* hydroxylated β-Ga2O3(010), with 5.8 terminal OH and 5.8 bridging OH per nm², after replacing 0.7 OH per nm² by Br, 1.37 nm² cell: r2SCAN+rVV10 number of broken back bonds per cell 0.0